Simulation summary

| crystal | functional | distance to the nearest W atom (at its lowest site) [Å] | height above the clean surface's outermost atom (at its lowest site) [Å] | Bader charge (at its lowest site) [e] | magnitude of its Hirshfeld spin moment (at its lowest site) [μB] |
|---|---|---|---|---|---|
| Rh_1 on W(211) | DFT (PBEsol) | 2.47 | 1.14 | -0.66 | 0.00 |